Simulation summary

Q: What does rev-vdW-DF2 give for an antimony dopant on a copper site in CuPt7 (Fm-3m, No. 225) (substituted fraction x = 1/4) (remark: doubtful: it includes the strain energy of another functional's geometry)?
A: The substitution energy is 0.27 eV.

Task: estimate the DFT (LDA) result for the (100) surface of In5P2AsSb2 (Imm2) (8.7 Å film).
Answer: electron affinity 4.13 eV

Q: What does TASK give for a germanium dopant on a phosphorus site in AgPSr (P63/mmc, No. 194) (substituted fraction x = 1/8) (remark: doubtful: the moment doesn't fit the electron count, so bands are partly filled on this k-mesh)?
A: The net spin moment of the cell is 0.550 μB and the largest spin moment on one atom is 0.107 μB.

Task: estimate the DFT-HSE06 result for Au2BiCu2Sn3 (11-20) (P3m1, No. 156) (6.4 Å thin film) (remark: doubtful: it includes the strain energy of another functional's geometry).
Answer: surface energy 0.69 J/m2

Q: What does DFT-HSE06 give for the (11-20) surface of WC-type HfS (P-6m2) (8.4 Å film)?
A: The work function is 3.57 eV.

Task: estimate the DFT-HSE06 result for a neutral gold monovacancy in Au2Ge2La (I4/mmm, No. 139) (25-atom host supercell).
Answer: density of states within about 0.4 eV of the Fermi level 0.261 states/eV per atom

Task: estimate the DFT-PBEsol result for a zirconium dopant on a bismuth site in Ba2BiNbO6 (C2/c, No. 15) (substituted fraction x = 1/4) (remark: doubtful: the moment doesn't fit the electron count, so bands are partly filled on this k-mesh).
Answer: net spin moment of the cell 0.778 μB and largest spin moment on one atom 0.175 μB

Task: estimate the DFT-PBEsol result for AlB4N4P (Cm, No. 8) (remark: doubtful).
Answer: electron effective mass 0.35 m_e

Q: What does DFT-PBEsol give for a neutral lanthanum monovacancy in Ge3LaTi (P63/mmc, No. 194) (30-atom host supercell)?
A: The density of states within about 0.4 eV of the Fermi level is 0.462 states/eV per atom.

Q: What does DFT-r2SCAN give for As substituting for Sb in Cu3SbSe4 (P-43m) (1 in 4)?
A: The density of states within about 0.4 eV of the Fermi level is 0.415 states/eV per atom.

Task: estimate the DFT-PBEsol result for a nitrogen dopant on a sulfur site in CdNa2STe (P3m1, No. 156) (25% N doping).
Answer: net spin moment of the cell 1 μB and largest spin moment on one atom 0.724 μB

Q: What does HISS give for BaCl6InLi (11-20) (P312, No. 149) (13.1 Å thin film)?
A: The ionization potential is 8.70 eV.

Task: estimate the DFT-HSE06 result for L12 Rh3V (111) (4.3 Å thin film).
Answer: calculated band gap 0.00 eV

Q: What does EV93 give for GaAl4B3N8 (Cm)?
A: The calculated widest gap near the Fermi level is 4.389 eV and the calculated gap between filled and empty levels is 4.389 eV.

Task: estimate the DFT-PBEsol result for a hydrogen dopant on an oxygen site (4-fold site) in orthorhombic cadmium orthostannate (substituted fraction x = 1/16).
Answer: calculated widest gap near the Fermi level 1.230 eV and calculated gap between filled and empty levels 0.000 eV

Task: estimate the mBEEF result for a neutral oxygen monovacancy (site 4 of 6) in CdMgO6Zn4 (Pm, No. 6) (24-atom host supercell).
Answer: calculated widest gap near the Fermi level 1.757 eV and calculated gap between filled and empty levels 1.757 eV

Q: What does DFT-HSE06 give for a neutral yttrium monovacancy (next to 4 Pt and 8 Si) in PtSi3Y2 (Fmmm, No. 69) (24-atom supercell, referenced to the pure elements) (remark: doubtful: it includes the strain energy of another functional's geometry)?
A: The formation energy is 4.55 eV.

Q: What does DFT-r2SCAN give for Al3N4Ti (100) (I4/mmm, No. 139) (6.2 Å thin film)?
A: The mean distance to the nearest neighbour is 2.005 Å, the distance between the film's outermost nuclei is 4.288 Å and the shortest distance between two atoms is 1.977 Å.

Q: What does DFT-r2SCAN give for Al substituting for Ga (next to 1 As and 3 Sb) in In5Ga2AsSb6 (Cm) (1 in 6)?
A: The substitution energy is -0.16 eV.

Q: What does BEEF-vdW give for InSc2Zr (100) (I4/mmm, No. 139) (8.8 Å thin film)?
A: The calculated band gap is 0.00 eV.

Task: estimate the DFT-r2SCAN result for a neutral Sc vacancy in a sheet of ScTe3 (32-atom cell, Sc-rich).
Answer: formation energy 4.66 eV

Task: estimate the rVV10 result for MoS3TaTe (P2/m, No. 10).
Answer: density of states within about 0.4 eV of the Fermi level 0.511 states/eV per atom, shear modulus (Hill average) 24.76 GPa, Young's modulus (Hill average) 63.34 GPa and Poisson's ratio (Hill average) 0.279

Task: estimate the DFT-r2SCAN result for Cu2LiS4Ta (P-42m, No. 111).
Answer: electron effective mass 1.09 m_e

Q: What does DFT-r2SCAN give for a neutral aluminum monovacancy (site 3 of 5) in ordered Ga0.375Al0.625P0.5As0.5 (R3m, No. 160) (48-atom supercell, referenced to the pure elements)?
A: The formation energy is 5.34 eV.

Q: What does r2SCAN+D3(BJ) give for Al3Ir (100) (P42/mnm, No. 136) (13.1 Å thin film)?
A: The work function is 4.43 eV.

Task: estimate the PET-OMat-S (machine-learned potential) result for a neutral S vacancy (site 2 of 3) in NbW2S3Te3 (Cm) (27-atom cell, from the pure elements) (remark: doubtful: it includes the strain energy of another functional's geometry).
Answer: formation energy 3.21 eV

Q: What does DFT-PBEsol give for LaSr2Te3 (P-3m1, No. 164)?
A: The lowest optical phonon at the zone centre (negative if imaginary) is 65.75 cm⁻¹.

Task: estimate the HSE06+D3 result for LuOBr (lutetium oxide bromide) (R-3m, No. 166).
Answer: calculated smallest direct gap 5.195 eV

Q: What does vdW-DF2 give for a two-dimensional crystal of Cl6HgPt (C2/m, No. 12) (layer number N = 1) (remark: doubtful: it includes the strain energy of another functional's geometry)?
A: The formation energy is -0.54 eV/atom.

Task: estimate the DFT-PBEsol result for the neutral cadmium self-interstitial in ordered Mg0.125Cd0.5Zn0.375O (P3m1, No. 156) (48-atom supercell, referenced to the pure elements).
Answer: formation energy 2.14 eV

Task: estimate the PBEsol+DMFT result for Al3Co2Zn (101) (P4/mmm, No. 123) (10.9 Å thin film).
Answer: largest lasting moment of a d shell in the paramagnet 0.555 μB, largest instantaneous moment of a d shell 1.433 μB and mass enhancement of the quasiparticles 1.601

Task: estimate the DFT-PBEsol result for a neutral silicon monovacancy (12-fold site) in Co6Si5Ti (P2/m, No. 10) (48-atom host supercell) (remark: doubtful).
Answer: net spin moment of the cell 4.725 μB